According to r2SCAN on r2SCAN+rVV10 geometries, a C atom (bonded to O, and to Ge of the surface) of intact adsorbed CO on clean (100) surface of germanium with p(2×2) ordering of buckled dimers (coverage 0.78 per nm²) (remark: less sure, as electrons probably drifted into a level that the hole pulls down) has a Bader charge of C (with the core hole, counting its charge) of 0.26 e and an adsorbate's gain of Bader electrons with the core hole (which overstates the charge transfer) of 1.02.
According to r2SCAN on r2SCAN+rVV10 geometries, a C atom (in C2H5; bonded to 2 H and C, and to Si of the surface) of reacted AlEt3 (split into C4H10AlF (with F from the slab, on F) and C2H5 (on Si)) on β-Si$_{3}$N$_{4}$ (0001) surface holding 6.0 F atoms and 6.0 NH species per nm² (coverage 0.67 per nm²) (remark: other products may be lower) has a Bader charge of C (ground state) of -0.69 e, a Bader charge of C (with the core hole, counting its charge) of -1.39 e and an adsorbate's gain of Bader electrons with the core hole (which overstates the charge transfer) of 0.24.
At the r2SCAN on r2SCAN+rVV10 geometries level, a C atom (bonded to 2 H, C and Si) of intact adsorbed (3-aminopropyl)triethoxysilane on amorphous Al$_{2}$O$_{3}$ bearing 7.2 OH groups per square nanometer (coverage 0.45 per nm²) (remark: one small patch, and a learned potential made the glass; the surface is metastable, as it has a lower form) shows a Bader charge of C (ground state) of -0.73 e, a Bader charge of C (with the core hole, counting its charge) of -1.39 e and an adsorbate's gain of Bader electrons with the core hole (which overstates the charge transfer) of 0.08.
At the r2SCAN on r2SCAN+rVV10 geometries level, a C atom (in C5HF6O2; bonded to O and 2 C) of reacted hexafluoroacetylacetone (enol) (split into C5HF6O2 (on Ga and N) and H (on N)) on bare, unpassivated (10$\bar{1}$0) GaN (coverage 1.01 per nm²) (remark: other products may be lower) shows a Bader charge of C (ground state) of 0.55 e, a Bader charge of C (with the core hole, counting its charge) of -0.50 e and an adsorbate's gain of Bader electrons with the core hole (which overstates the charge transfer) of 0.26.
According to r2SCAN on r2SCAN+rVV10 geometries, a C atom (bonded to H and 2 C, and to Ru of the surface) of intact adsorbed (2,4-dimethylpentadienyl)(ethylcyclopentadienyl)ruthenium on bare, unpassivated (110) RuAl (coverage 1.00 per nm²) (remark: partly dissociated, with a bond stretched by over 18%) has a Bader charge of C (ground state) of -0.15 e, a Bader charge of C (with the core hole, counting its charge) of -1.14 e and an adsorbate's gain of Bader electrons with the core hole (which overstates the charge transfer) of 0.91.
At the r2SCAN on r2SCAN+rVV10 geometries level, a C atom (bonded to H and 2 C, and to Ru of the surface; C-C 1.44 to 1.48 Å, C-surface Ru 2.17 Å; one of 2 alike) of intact adsorbed Mo(C6H6)2 on clean Ru(0001) surface (coverage 0.99 per nm²) (remark: partly dissociated, with a bond stretched by over 18%; at best metastable, as a reacted form is lower) shows a Bader charge of C (ground state) of -0.09 e, a Bader charge of C (with the core hole, counting its charge) of -1.14 e, an adsorbate's gain of Bader electrons with the core hole (which overstates the charge transfer) of 0.92 and a range of the initial-state C 1s shifts over the like atoms (highest less lowest) of 0.18 eV.
According to r2SCAN on r2SCAN+rVV10 geometries, a C atom (in C2H6GaO; bonded to 2 H, C and Ga) of the adsorbed product of the step O-GaEt2* + H2O → O-GaEt(OH)* + C2H6 (earlier: GaEt3 binds at O-H and loses Et as C2H6) on β-phase Ga$_{2}$O$_{3}$ (010) facet with a hydroxyl layer of 5.8 terminally bound and 5.8 bridge-bonded OH per nm² (coverage 0.73 per nm²) (remark: the product may have lower forms) has a Bader charge of C (ground state) of -0.34 e, a Bader charge of C (with the core hole, counting its charge) of -1.15 e and an adsorbate's gain of Bader electrons with the core hole (which overstates the charge transfer) of 0.19.
According to r2SCAN on r2SCAN+rVV10 geometries, a C atom (bonded to 3 H and Al; one of 4 alike) of intact adsorbed [AlMe2Cl]2 on α-cristobalite SiO2(101) with 4.9 single silanols per nm² (coverage 0.61 per nm²) (remark: partly dissociated, with a bond stretched by over 18%) has a Bader charge of C (ground state) of -0.73 e, a Bader charge of C (with the core hole, counting its charge) of -1.36 e, an adsorbate's gain of Bader electrons with the core hole (which overstates the charge transfer) of 0.06 and a range of the initial-state C 1s shifts over the like atoms (highest less lowest) of 0.55 eV.
At the r2SCAN on r2SCAN+rVV10 geometries level, a C atom (bonded to 2 H, N and C) of intact adsorbed BuNH2 on clean Co(0001) surface (coverage 1.19 per nm²) (remark: the hole is probably overscreened in this small cell) shows a Bader charge of C (with the core hole, counting its charge) of -0.78 e and an adsorbate's gain of Bader electrons with the core hole (which overstates the charge transfer) of 0.40.
At the r2SCAN on r2SCAN+rVV10 geometries level, a C atom (bonded to 3 H and C) of intact adsorbed EtOH on bare non-crystalline HfO$_{2}$ (coverage 0.84 per nm²) (remark: one small patch, and a learned potential made the glass; at best metastable, as a reacted form is lower) shows a Bader charge of C (ground state) of -0.01 e, a Bader charge of C (with the core hole, counting its charge) of -1.12 e and an adsorbate's gain of Bader electrons with the core hole (which overstates the charge transfer) of 0.11.